## Ta3N5 (space group Cmcm)
HSE06 hybrid DFT results
theoretical smallest direct gap: 2.48 eV
theoretical E_gap with SO coupling: 2.27 eV

## Mg1 O2 Zn1 (space group No. 156)
r²SCAN+rVV10 results
atomic volume: 11.7 Å³/atom